DFT results

DFT (PBEsol) run on CoV₂Ti [Immm] finished: lowest zone-centre optic mode frequency (negative when imaginary) = 176.8 cm^-1
DFT (PBEsol) run on Ir₃Pt₄W [I4/mmm] finished: lowest zone-centre optic mode frequency (negative when imaginary) = 88.09 cm^-1
EAM (force field) run on Al₃Mo₄ [Fmmm] (remark: doubtful: it relaxed to a cell whose proportions differ from the given one's by over 8%) finished: lowest zone-centre optic mode frequency (negative when imaginary) = 28.09 cm^-1
DFT (PBEsol) run on Si₃Ge₂Sn [I4̄m2] finished: lowest zone-centre optic mode frequency (negative when imaginary) = 62.61 cm^-1
rVV10 run on TaMoS₄ [Pmmn] finished: lowest zone-centre optic mode frequency (negative when imaginary) = 21.76 cm^-1
MACE-MPA-0 (machine-learned potential) run on BiGaO2S [P4mm] finished: lowest zone-centre optic mode frequency (negative when imaginary) = 98.40 cm^-1
Tersoff (force field) run on BeO [P42/mnm] finished: lowest zone-centre optic mode frequency (negative when imaginary) = 186.8 cm^-1
SevenNet-0 (machine-learned potential) run on InAg₂Cu₃ [C2] (remark: doubtful: it relaxed to a cell whose proportions differ from the given one's by over 8%) finished: lowest zone-centre optic mode frequency (negative when imaginary) = 45.92 cm^-1
SevenNet-l3i5 (machine-learned potential) run on FeNi5 [Cmmm] finished: lowest zone-centre optic mode frequency (negative when imaginary) = 160.2 cm^-1
DFT (PBEsol) run on NiPt₃Fe₄ [Pmmm] finished: lowest zone-centre optic mode frequency (negative when imaginary) = 88.16 cm^-1
DFT (PBEsol) run on Cd₂Cu₂Ba₂Te₅ [C2/m] finished: lowest zone-centre optic mode frequency (negative when imaginary) = 27.04 cm^-1
DFT (PBEsol) run on Al₄InP₂As₃ [I4̄m2] finished: lowest zone-centre optic mode frequency (negative when imaginary) = 52.73 cm^-1
MACE-MPA-0 (machine-learned potential) run on TlHf₂N [R3m] finished: lowest zone-centre optic mode frequency (negative when imaginary) = 43.79 cm^-1
DFT (PBEsol) run on PtLaBa [P4/nmm] finished: lowest zone-centre optic mode frequency (negative when imaginary) = 25.48 cm^-1
MACE-MPA-0 (machine-learned potential) run on KCs₂HS₂O₈ [C2/m] finished: lowest zone-centre optic mode frequency (negative when imaginary) = -371.0 cm^-1
MEAM (force field) run on Co₂Cr [Cmcm] finished: lowest zone-centre optic mode frequency (negative when imaginary) = 93.57 cm^-1
PET-OMAD-S (machine-learned potential) run on AlGaIr₂Zr₂ [P6̄m2] finished: lowest zone-centre optic mode frequency (negative when imaginary) = -71.52 cm^-1
PET-OMat-S (machine-learned potential) run on MnRu3Ge4 [R3] finished: lowest zone-centre optic mode frequency (negative when imaginary) = 106.1 cm^-1
r2SCAN meta-GGA run on alpha-USi₂ finished: lowest zone-centre optic mode frequency (negative when imaginary) = 94.76 cm^-1
SevenNet-0 (machine-learned potential) run on FeAg8 [I4/mmm] finished: lowest zone-centre optic mode frequency (negative when imaginary) = 63.61 cm^-1
CHGNet 0.3.0+D3(BJ) (machine-learned potential) run on C₄H₁₁NO₂ [P2₁/c], at 3 GPa finished: lowest zone-centre optic mode frequency (negative when imaginary) = 51.61 cm^-1
BEEF-vdW run on TaCs₂Br₆ [Fm3̄m] finished: lowest zone-centre optic mode frequency (negative when imaginary) = 32.71 cm^-1
HSE06 hybrid DFT run on Ga₃AgFe₂ [P4/mmm] (remark: doubtful: it relaxed to a cell whose proportions differ from the given one's by over 8%) finished: lowest zone-centre optic mode frequency (negative when imaginary) = 48.08 cm^-1
PET-OMat-S (machine-learned potential) run on GaCrInF₆ [C2] finished: lowest zone-centre optic mode frequency (negative when imaginary) = 54.26 cm^-1